NiSi2 in Fm-3m, free-standing 1.24 nm thick (111) film, 12 atomic layers, both faces Si-terminated and cut 0.78 Å above the next Ni layer, with 8 H atoms/nm² adsorbed in an ordered layer on the top face by r2SCAN → vertical distance of hydrogen above the slab's uppermost atom 1.49 Å, minimum distance between adsorbed H and its nearest Si neighbor 1.49 Å